Computed values

## Ba2TiZrO6 [P4/mmm, tetragonal]
DFT-r2SCAN results
remark: doubtful: it includes the strain energy of another functional's geometry
formation enthalpy: -3.50 eV per atom

## Si2CGe [P-6m2, hexagonal]
DFT (LDA) results
formation enthalpy: 1.26 eV per atom

## InGaP2 [P3m1, trigonal]
r²SCAN+rVV10 results
formation enthalpy: -0.38 eV per atom

## Be3CuO4 [Amm2, orthorhombic]
DFT-PBEsol results
remark: doubtful: it includes the strain energy of another functional's geometry
formation enthalpy: -2.10 eV per atom

## RbNaO [P4/nmm, tetragonal]
DFT-PBEsol results
formation enthalpy: -0.85 eV per atom

## K2Hg2AsSb [P-6m2]
DFT-PBEsol results
formation enthalpy: -0.35 eV per atom

## Sr2TaSnO6 [P4/mmm]
SevenNet-0 (machine-learned potential) results
formation enthalpy: -2.57 eV per atom

## RuCoCuAl [F-43m, cubic]
DFT-PBEsol results
formation enthalpy: -0.08 eV per atom

## Cd2HgZnS4 [P3m1, trigonal], P3m1 order with 30% unlike pairs
PET-OMat-S (machine-learned potential) results
formation enthalpy: -0.53 eV per atom

## MoW3 [Ama2, orthorhombic]
r²SCAN+SOC results
remark: doubtful: it includes the strain energy of another functional's geometry
formation enthalpy: 0.11 eV per atom

## LiBiO2 [R-3m, rhombohedral]
MS2 results
remark: doubtful: it includes the strain energy of another functional's geometry
formation enthalpy: -1.39 eV per atom

## HfTiSi2 [Cmmm, orthorhombic]
DFT-PBEsol results
formation enthalpy: -0.55 eV per atom

## WSi2 [Fm-3m]
DFT-PBEsol results
formation enthalpy: 0.48 eV per atom
experiment: WSi2 (I4/mmm): formation enthalpy = -91.8 kJ/mol

## YSc3Ga2N6 [P3m1, trigonal]
DFT-r2SCAN results
formation enthalpy: -1.41 eV per atom

## Ti5CoAl10 [P4mm, tetragonal]
PET-OMat-S (machine-learned potential) results
formation enthalpy: -0.41 eV per atom

## Pb3Zr2TiO9 [Amm2, orthorhombic]
DFT (LDA) results
remark: doubtful: it includes the strain energy of another functional's geometry
formation enthalpy: -2.70 eV per atom